Computed values

ordered Ba0.5Sr0.5AgTeF in #99, Ni_Ag; r²SCAN with HSE06 band edges; emission linewidth at 300 K for hole capture by the -1 charge state: 0.29 eV